DFT-r2SCAN predicts that Ti<sub>5</sub>Ru<sub>4</sub>Rh in P4/mmm, #123 has a mean interband ε″ (800–2500 nm) of 26. DFT-r2SCAN predicts that BaCa in Pmma, #51 has a L* value of 78, an a* of 0.00, a b* (CIELAB color) of -2 and a CIELAB chroma C* of 2.